At the GGA-PBEsol level, Sn on the In site (Sn$_{In}$) in InSb (indium(III) antimonide) (space group I$\bar{4}$m2) (+1% equibiaxial strain parallel to (001), Sn doping level 6.25%) shows a lattice constant a of 4.658 Å, a lattice constant c of 6.487 Å, a mean distance from the doped site to its 4 nearest neighbours of 2.880 Å and a change in volume per atom of 0.611 %.